DFT-PBEsol run on Cs₃LaIrO₆ (cesium lanthanum iridium oxide) (#167) finished: shear modulus = 22 GPa, Young's modulus = 56 GPa
the study of a defect (r²SCAN, against HSE06's band edges, with one trapped carrier's self-interaction removed) run on SrYScO₄ (strontium yttrium scandium oxide) (#62), sodium interstitial defect (Naᵢ) finished: defect's formation energy in mid-gap, under the growth that favours it = 2.10 eV, interstitial's formation energy in mid-gap, from its element = 2.10 eV
DFT-r2SCAN run on Ni-Ir-Ga compound Ni₂IrGa₃ (#164), (11-20) slab, no spin finished: surface energy = 1.09 J/m²
DFT-r2SCAN run on BaThAs₂ (barium thorium arsenide) (#166) finished: shear modulus = 37 GPa, Young's modulus = 93 GPa
r²SCAN+rVV10 run on Cd-Sn-Bi compound CdSnBi₂ (#122) finished: bulk modulus = 36 GPa
DFT-r2SCAN run on Ca₄Cs₂SiAs₂ (#139) finished: net magnetic moment = 0.00 μB per atom
DFT-r2SCAN run on Cu₃WO₆ (copper tungsten oxide) (#205) finished: formation energy = -1.36 eV per atom
r²SCAN+rVV10 run on ZnInI₃ (zinc indium iodide) (#137) finished: density = 5.14 g/cm³, energy above competing phases = 40 meV/atom, cohesive energy = 2.31 eV/atom
DFT-r2SCAN run on BaZr₂₇Bi₁₈N₁₈ (barium zirconium bismuth nitride) (#156) finished: net magnetic moment = 0.00 μB per atom
DFT-r2SCAN run on scandium aluminate (#161), (0001) slab (remark: may be polar) finished: surface energy = 1.99 J/m²
DFT-r2SCAN run on MnTa₃O₆ (manganese tantalum oxide) (#182) finished: density = 9.45 g/cm³, energy above competing phases = 121 meV/atom, cohesive energy = 6.91 eV/atom, states at Fermi level = 0.20 per eV per atom
DFT-r2SCAN run on PdMgTeO₆ (#102) finished: bulk modulus = 187 GPa